Computed values

## Y$_2$LiCsO$_4$ [Cmcm]
DFT-r2SCAN results
electron effective mass along [100]: 0.37 mₑ
effective electron mass in the b direction: 1.0 mₑ
conduction-band effective mass along c: 1.4 mₑ